{"compound": "amorphous indium gallium zinc oxide with an atomic ratio of In:Ga:Zn = 1:4:1", "system": "Ga atom (bonded to 4 O; 3.33 Å from the defect) at an O vacancy holding two H (charge +2; as one H on metal and a hydroxyl; the missing O was bonded to 1 In, 1 Ga and 2 Zn; nearest metals Zn at 1.9 Å, Zn at 2.0 Å, Ga at 2.2 Å, In at 2.4 Å and Ga at 3.5 Å)", "method": "HSE06 on r2SCAN geometries", "remark": "such values missed their lab check; a learned potential made the glass; the structure isn't a minimum in HSE06", "⁷¹Ga quadrupolar coupling constant C_Q [MHz]": -4.8}
{"compound": "amorphous GaZnO_x (Ga/Zn = 2/1)", "system": "Ga atom (bonded to 4 O; 3.59 Å from the defect) at an O vacancy holding two H (charge +2; as one H on metal and a hydroxyl; the missing O was bonded to 2 Ga and 1 Zn; nearest metals Ga at 1.8 Å, Ga at 1.9 Å, Zn at 3.2 Å, Ga at 3.4 Å and Ga at 3.5 Å)", "method": "r²SCAN", "remark": "such values missed their lab check; a learned potential made the glass", "⁷¹Ga quadrupolar coupling constant C_Q [MHz]": 5.8, "electric-field-gradient (EFG) asymmetry η": 0.59}
{"compound": "amorphous In-Ga oxide (In:Ga = 1:5)", "system": "Ga atom (with a share of the trapped electrons; neighbours O at 1.84, 1.90 and 1.94 Å; nearest metal Ga at 2.42 Å; 1.64 Å from the defect) at an O vacancy (charge 0; the missing O was bonded to 3 Ga; nearest metals Ga at 1.5 Å, Ga at 1.6 Å, Ga at 2.3 Å, In at 3.5 Å and Ga at 3.7 Å)", "method": "r²SCAN", "remark": "such values missed their lab check; a learned potential made the glass", "⁷¹Ga quadrupolar coupling constant C_Q [MHz]": -20.3, "electric-field-gradient (EFG) asymmetry η": 0.68}
{"compound": "amorphous InGaO_x (In/Ga = 1/2)", "system": "Ga atom (neighbours O at 1.81, 1.89 and 1.92 Å; H at 1.54 Å; nearest metal Ga at 2.93 Å; 1.54 Å from the defect) at an O vacancy with two H 3.5 and 4.1 Å away (charge 0; as two H on metals; the missing O was bonded to 1 In and 2 Ga; the metals nearest to the vacant site are Ga at 2.0 Å, In at 2.0 Å, Ga at 2.3 Å, In at 3.0 Å and In at 3.5 Å)", "method": "LAK on r2SCAN geometries", "remark": "such values missed their lab check; a learned potential made the glass", "⁷¹Ga quadrupolar coupling constant C_Q [MHz]": -22.7, "electric-field-gradient (EFG) asymmetry η": 0.81}
{"compound": "amorphous GaZnO_x (Ga/Zn = 1/1)", "system": "Ga atom (bonded to 5 O; to 4 O without the defect; 3.22 Å from the defect) at interstitial H (charge -1; as a hydroxyl; nearest metals Ga at 2.4 Å, Ga at 2.6 Å, Zn at 2.7 Å, Ga at 2.8 Å and Ga at 2.8 Å)", "method": "r²SCAN", "remark": "such values missed their lab check; a learned potential made the glass; metals trap two of the electrons; the sign means little, as η is near 1", "⁷¹Ga quadrupolar coupling constant C_Q [MHz]": 17.0, "electric-field-gradient (EFG) asymmetry η": 0.94}
{"compound": "amorphous indium gallium zinc oxide with an atomic ratio of In:Ga:Zn = 3:2:1", "system": "Ga atom (bonded to 5 O at 1.90 to 2.00 Å), defect-free, quenched sample 3", "method": "r²SCAN", "remark": "such values missed their lab check; a learned potential made the glass", "⁷¹Ga quadrupolar coupling constant C_Q [MHz]": 19.8, "electric-field-gradient (EFG) asymmetry η": 0.27}
{"compound": "amorphous In-Ga-Zn oxide (In:Ga:Zn = 4:1:1)", "system": "Ga atom (bonded to 5 O at 1.86 to 1.98 Å), defect-free, quenched sample 7", "method": "r²SCAN", "remark": "such values missed their lab check; a learned potential made the glass", "⁷¹Ga quadrupolar coupling constant C_Q [MHz]": 10.6, "electric-field-gradient (EFG) asymmetry η": 0.61}
{"compound": "amorphous GaZnO_x (Ga/Zn = 5/1)", "system": "Ga atom (bonded to 3 O and 1 H; to 4 O without the defect; 1.73 Å from the defect) at an O vacancy holding two H (charge +2; as one H on metal and a hydroxyl; the missing O was bonded to 3 Ga; nearest metals Ga at 1.8 Å, Ga at 1.8 Å, Ga at 2.5 Å, Ga at 3.3 Å and Ga at 3.4 Å)", "method": "LAK on r2SCAN geometries", "remark": "such values missed their lab check; a learned potential made the glass", "⁷¹Ga quadrupolar coupling constant C_Q [MHz]": 26.3}
{"compound": "amorphous indium gallium zinc oxide with an atomic ratio of In:Ga:Zn = 1:3:2", "system": "Ga atom (bonded to 4 O; 3.55 Å from the defect) at interstitial H (charge -1; as a hydroxyl; nearest metals Zn at 2.4 Å, Zn at 2.4 Å, Zn at 2.4 Å, Ga at 2.6 Å and In at 2.7 Å)", "method": "r²SCAN", "remark": "such values missed their lab check; a learned potential made the glass; metals trap two of the electrons, and in HSE06 such forms are almost never as stable as charge +1; includes a lasting rearrangement of the glass", "⁷¹Ga quadrupolar coupling constant C_Q [MHz]": -20.7, "electric-field-gradient (EFG) asymmetry η": 0.21}
{"compound": "amorphous-phase Ga2O3", "system": "Ga atom (bonded to 5 O; 3.02 Å from the defect) at an O vacancy holding two H (charge 0; as two H on metals; the missing O was bonded to 3 Ga; nearest metals Ga at 1.6 Å, Ga at 2.0 Å, Ga at 2.1 Å, Ga at 3.0 Å and Ga at 3.6 Å)", "method": "LAK on r2SCAN geometries", "remark": "such values missed their lab check; a learned potential made the glass", "⁷¹Ga quadrupolar coupling constant C_Q [MHz]": 21.0}
{"compound": "amorphous InGaO_x (In/Ga = 2/1)", "system": "Ga atom (bonded to 5 O; 2.84 Å from the defect) at interstitial H (charge +1; as a hydroxyl; nearest metals Ga at 2.2 Å, Ga at 2.5 Å, In at 2.7 Å, In at 2.8 Å and Ga at 2.8 Å)", "method": "LAK on r2SCAN geometries", "remark": "such values missed their lab check; a learned potential made the glass", "⁷¹Ga quadrupolar coupling constant C_Q [MHz]": -24.5}
{"compound": "amorphous indium gallium zinc oxide with an atomic ratio of In:Ga:Zn = 1:2:1", "system": "Ga atom (bonded to 4 O at 1.83 to 1.85 Å), defect-free, quenched sample 5", "method": "r²SCAN", "remark": "such values missed their lab check; a learned potential made the glass; the sign means little, as η is near 1", "⁷¹Ga quadrupolar coupling constant C_Q [MHz]": 11.9, "electric-field-gradient (EFG) asymmetry η": 0.91}
{"compound": "amorphous InGaO_x (In/Ga = 3/1)", "system": "Ga atom (bonded to 4 O; 3.10 Å from the defect) at interstitial H (charge +1; as a hydroxyl; nearest metals In at 2.7 Å, In at 2.7 Å, In at 2.8 Å, Ga at 3.1 Å and In at 3.5 Å)", "method": "r²SCAN", "remark": "such values missed their lab check; a learned potential made the glass", "⁷¹Ga quadrupolar coupling constant C_Q [MHz]": -9.3, "electric-field-gradient (EFG) asymmetry η": 0.87}
{"compound": "amorphous indium gallium zinc oxide with an atomic ratio of In:Ga:Zn = 1:3:6", "system": "Ga atom (bonded to 4 O; 3.98 Å from the defect) at an O vacancy (charge +2; the missing O was bonded to 2 Ga and 2 Zn; nearest metals Zn at 2.1 Å, Ga at 2.5 Å, Zn at 2.5 Å, Ga at 3.3 Å and Ga at 3.3 Å)", "method": "HSE06 on r2SCAN geometries", "remark": "such values missed their lab check; a learned potential made the glass; includes a lasting rearrangement of the glass", "⁷¹Ga quadrupolar coupling constant C_Q [MHz]": 17.5}
{"compound": "amorphous indium gallium zinc oxide with an atomic ratio of In:Ga:Zn = 2:1:2", "system": "Ga atom (bonded to 4 O at 1.81 to 1.86 Å), defect-free, quenched sample 6", "method": "HSE06 on r2SCAN geometries", "remark": "such values missed their lab check; a learned potential made the glass", "⁷¹Ga quadrupolar coupling constant C_Q [MHz]": -12.6}
{"compound": "amorphous In-Ga-Zn oxide (In:Ga:Zn = 2:3:1)", "system": "Ga atom (with a share of the trapped electrons; neighbours O at 1.88, 1.91 and 1.95 Å; nearest metal In at 2.65 Å; 1.81 Å from the defect) at an O vacancy (charge 0; the missing O was bonded to 1 In and 2 Ga; nearest metals In at 1.3 Å, Ga at 1.8 Å, Ga at 2.4 Å, In at 3.3 Å and Zn at 3.5 Å)", "method": "HSE06 on r2SCAN geometries", "remark": "such values missed their lab check; a learned potential made the glass", "⁷¹Ga quadrupolar coupling constant C_Q [MHz]": -20.5, "electric-field-gradient (EFG) asymmetry η": 0.26}
{"compound": "amorphous indium gallium zinc oxide with an atomic ratio of In:Ga:Zn = 1:1:2", "system": "Ga atom (bonded to 4 O; 2.80 Å from the defect) at interstitial H (charge +1; as a hydroxyl; nearest metals Zn at 2.3 Å, Zn at 2.4 Å, Ga at 2.8 Å, Zn at 3.1 Å and Ga at 3.2 Å)", "method": "HSE06 on r2SCAN geometries", "remark": "such values missed their lab check; a learned potential made the glass; the sign means little, as η is near 1", "⁷¹Ga quadrupolar coupling constant C_Q [MHz]": 12.1}
{"compound": "amorphous In-Ga-Zn oxide (In:Ga:Zn = 3:1:1)", "system": "Ga atom (bonded to 4 O at 1.82 to 1.89 Å) (the lower in coupling of 2 such), defect-free, quenched sample 8", "method": "r²SCAN", "remark": "such values missed their lab check; a learned potential made the glass", "⁷¹Ga quadrupolar coupling constant C_Q [MHz]": -18.3, "electric-field-gradient (EFG) asymmetry η": 0.34}
{"compound": "low-density a-InGaZnO4 (ρ = 5.24 g/cm³)", "system": "Ga atom (bonded to 4 O; 3.40 Å from the defect) at an O vacancy with one H 2.5 Å away (charge -1; as H on metal; the missing O was bonded to 2 In and 2 Zn; the metals nearest to the vacant site are In at 1.7 Å, Zn at 1.8 Å, In at 2.1 Å, Zn at 2.3 Å and Ga at 3.4 Å)", "method": "HSE06 on r2SCAN geometries", "remark": "such values missed their lab check; a learned potential made the glass; it may ionize in a larger cell; metals trap two of the electrons, and in HSE06 such forms are almost never as stable as charge +1", "⁷¹Ga quadrupolar coupling constant C_Q [MHz]": 24.8}
{"compound": "amorphous In-Ga-Zn oxide (In:Ga:Zn = 2:1:3)", "system": "Ga atom (bonded to 5 O; 3.69 Å from the defect) at interstitial H (charge -1; as H on metal; nearest metals Ga at 1.6 Å, In at 2.1 Å, In at 2.9 Å, Zn at 3.4 Å and Ga at 3.7 Å)", "method": "HSE06 on r2SCAN geometries", "remark": "such values missed their lab check; a learned potential made the glass; usually not the lowest form at this charge; includes a lasting rearrangement of the glass", "⁷¹Ga quadrupolar coupling constant C_Q [MHz]": 13.1}
{"compound": "amorphous In-Ga oxide (In:Ga = 1:1)", "system": "Ga atom (bonded to 4 O; to 5 O without the defect; 2.39 Å from the defect) at an O vacancy (charge 0; the missing O was bonded to 3 Ga; nearest metals Ga at 1.5 Å, Ga at 1.6 Å, Ga at 2.4 Å, In at 3.4 Å and Ga at 3.4 Å)", "method": "r²SCAN", "remark": "such values missed their lab check; a learned potential made the glass", "⁷¹Ga quadrupolar coupling constant C_Q [MHz]": 18.3, "electric-field-gradient (EFG) asymmetry η": 0.49}
{"compound": "amorphous GaZnO_x (Ga/Zn = 1/2)", "system": "Ga atom (bonded to 4 O at 1.82 to 1.86 Å) (the lower in coupling of 2 such), defect-free, quenched sample 3", "method": "r²SCAN", "remark": "such values missed their lab check; a learned potential made the glass", "⁷¹Ga quadrupolar coupling constant C_Q [MHz]": -8.0, "electric-field-gradient (EFG) asymmetry η": 0.38}
{"compound": "amorphous In-Ga-Zn oxide (In:Ga:Zn = 3:1:2)", "system": "Ga atom (bonded to 4 O; 2.84 Å from the defect) at interstitial H (charge -1; as a hydroxyl; nearest metals Ga at 2.3 Å, Zn at 2.6 Å, In at 2.7 Å, Ga at 2.8 Å and In at 2.8 Å)", "method": "r²SCAN", "remark": "such values missed their lab check; a learned potential made the glass; it may ionize in a larger cell; metals trap two of the electrons, and in HSE06 such forms are almost never as stable as charge +1", "⁷¹Ga quadrupolar coupling constant C_Q [MHz]": 17.8, "electric-field-gradient (EFG) asymmetry η": 0.70}